Calculated properties

Q: What does HSE06 give for B on Si's site next to La on Hf's site in HfSiO4 (I41/amd) (in its lowest form at each charge) (remark: the pair may not be bound; not checked against measurements)?
A: The relaxation volume in charge state -2 with the Fermi level at the valence band maximum is 11.8 Å^3, the V_rel (q = -2, E_F = CBM) is 4.0 Å^3, the change in formation energy per unit tensile biaxial strain in the (001) plane for charge state -2 with the Fermi level at the valence band maximum is -262 meV/%, the rate of change of the formation energy with uniaxial-stress tensile strain along [100], q = -2, Fermi energy at the valence band edge, lowest value over orientations is -126 meV/% and the strain coefficient of the formation energy (tension positive) for uniaxial loading along [100] with free lateral relaxation, most positive over orientations, charge -2, Fermi level at E_V is -123 meV/%.

Q: What does r2SCAN give for the F–Sc complex (FO–ScHf) in hafnium oxide (HfO2) (Pca21) (global-minimum configuration found for each charge state) (remark: not checked against measurements)?
A: The relaxation volume in charge state 0 is 0.4 Å^3, the slope of the defect formation energy versus biaxial strain in the (001) plane (tensile positive) for charge state 0 is 8 meV/% and the dE_f/dε (uniaxial stress ∥ [100], tensile ε > 0, q = 0) is 4 meV/%.

Task: estimate the HSE06 result for F on O's site next to Zn on Al's site in alpha-Al2O3 (R-3c) (in its lowest form at each charge) (remark: not checked against measurements).
Answer: relaxation volume in charge state 0 6.1 Å^3, slope of the defect formation energy versus biaxial strain in the (001) plane (tensile positive) for charge state 0 -167 meV/%, strain sensitivity of the defect formation energy under [100] uniaxial tensile stress, signed minimum over orientations (q = 0) -79 meV/% and strain sensitivity of the defect formation energy under [100] uniaxial tensile stress, signed maximum over orientations (q = 0) -44 meV/%

Q: What does HSE06 give for the Si–C complex (Si_C–C_i) in 4H-SiC (P63mc) (global-minimum configuration found for each charge state) (remark: not checked against measurements)?
A: The relaxation volume in charge state 0 is 23.2 Å^3, the slope of the defect formation energy versus biaxial strain in the (001) plane (tensile positive) for charge state 0 is -833 meV/%, the strain sensitivity of the defect formation energy under [100] uniaxial tensile stress, signed minimum over orientations (q = 0) is -405 meV/% and the strain sensitivity of the defect formation energy under [100] uniaxial tensile stress, signed maximum over orientations (q = 0) is -186 meV/%.